[transition-state theory on rev-vdW-DF2//r2SCAN+rVV10] clean W(110) surface, reaction [C4H9S]* + Mo(MeCp)(CO)2(NO) → MeCp* + [C4H9S]Mo(CO)2(NO) (Mo(MeCp)(CO)2(NO) = dicarbonyl(methylcyclopentadienyl)(nitrosyl)molybdenum) at a full inhibitor layer of butanethiol (bound by BuSH → C4H9S* + ½ H2; 6.1 per nm²), less one molecule per cell,, supercell area 1.48 nm², p_gas = 10 Pa (remark: not checked against measurements; from a constrained structure, not a true saddle; the reference layer relaxed to a lower form; with estimated vibrations): log10 of the rate constant of the reaction from the adsorbed state in s⁻¹ (250 °C) = -22.2
[transition-state theory on ωB97M-V//r2SCAN+rVV10] amorphous HfO2 with no terminating surface groups, reaction [C2H6N]* + Ru(tmm)(CO)3 → [C2H6N]Ru(tmm)(CO)2* + CO (Ru(tmm)(CO)3 = tricarbonyl(trimethylenemethane)ruthenium) at a full inhibitor layer of (dimethylamino)trimethylsilane (bound by SiMe3(NMe2) → SiC3H9* + C2H6N*; 0.8 per nm²), supercell area 1.19 nm², p_gas = 10 Pa (remark: not checked against measurements; an unconfirmed saddle; one patch of a glass that a learned potential made; with estimated vibrations): log10 of the rate constant of the reaction from the adsorbed state in s⁻¹ (250 °C) = -7.9
[transition-state theory on r2SCAN+rVV10] clean Cu(111) surface, RuO4 adsorbed on a full inhibitor layer of thiophene (bound by thiophene → C4H3S* + ½ H2; 4.7 per nm²), supercell area 1.48 nm², p_gas = 10 Pa (remark: not checked against measurements; it binds more strongly between the inhibitors; the adsorbed precursor is ionized, so this holds only at about one per cell; with estimated vibrations): log10 of the equilibrium fractional coverage by the intact molecule, ignoring reactions (250 °C) = -2.5
[optB88-vdW//r2SCAN+rVV10] clean Ru(0001) surface, bis(ethylcyclopentadienyl)ruthenium adsorbed on a full inhibitor layer of (dimethylamino)dimethyl(octyl)silane (bound by SiMe2(nOct)(NMe2) → SiC12H28N* + ½ H2; 1.9 per nm²), less one molecule per cell,, in-plane cell area 1.57 nm² (remark: not checked against measurements; the reference layer relaxed to a lower form): molecular adsorption energy (negative if bound) = -1.28 eV
[r2SCAN+rVV10] TiN(111), with a full layer of O in the places of the next N, and H on one O in three, carrying the product of O-H* + Ru(tmm)(CO)3 → O-Ru(CO)3(tmm·H)*, reaction Ru(CO)3(tmm·H)* + H2 → RuH(CO)3* + tmm·H2, in-plane cell area 0.93 nm² (remark: not checked against measurements; the precursor's own reaction is doubtful; the reference surface relaxed to a lower form): reaction energy (from the separated reactants to the separated products) = 0.98 eV, reaction energy (from the separated reactants to the separated products, with the surface annealed) = -0.09 eV
[transition-state theory on ωB97M-V//r2SCAN+rVV10] amorphous SiO2 with 4.1 OH/nm², reaction C4H11O2Si* + H2 → C4H12O2Si + H* at a full inhibitor layer of butyltrihydroxysilane (bound by Si(nBu)(OH)3 + H* → SiC4H11O2* + H2O; 2.8 per nm²), supercell area 1.45 nm², p_gas = 10 Pa (remark: r2SCAN+rVV10 missed its lab check on layers' densities and losses; one patch of a glass that a learned potential made; the slab has a lower form): Arrhenius activation energy of the reaction from the adsorbed state (250 °C) = 2.73 eV, log10 of the rate constant of the reaction from the adsorbed state in s⁻¹ (250 °C) = -16.0, log10 of the reverse rate constant in s⁻¹ (250 °C) = -4.4, Arrhenius activation energy of desorption of the gaseous product (250 °C) = 1.28 eV, log10 of the rate constant of desorption of the gaseous product in s⁻¹ (250 °C) = 7.1, log10 of the reaction probability per collision (250 °C) = -28.6